First-principles data

| Compound | Space group | Method | Result |
|---|---|---|---|
| monoclinic C13H11N | P21 | r²SCAN+rVV10 | electron effective mass m* 2.80 mₑ |
| monoclinic C17H17ClN2O2 | Pc | HSE06 | calculated smallest direct band-gap energy Eg,dir 3.08 eV; calculated Eg^SOC 3.05 eV |